Simulation summary

formula; functional; stretched Mo-F bond length in the TS geometry (bond breaking) [Å]; ν_imag of the transition state (magnitude, slab frozen) [cm-1]; Q_ads^TS (Bader, net) [e]; ZPE correction to E_a,fwd [eV]
elementary step MoOF2* + * → MoOF* + F* on Mo(110); rev-vdW-DF2; 2.51; 143; -1.44; -0.02